Simulation summary

4H-zinc(II) sulfide, -0.8% biaxial strain in the (0001) plane; AM05; strain energy per atom 1.451 meV/atom; mean in-plane stress (negative in compression) -1.487 GPa
InGa3Te4 (P3m1), -1.6% biaxial strain in the (0001) plane; PBE+D3(BJ); relative change in the (0001) interplanar spacing 1.111 %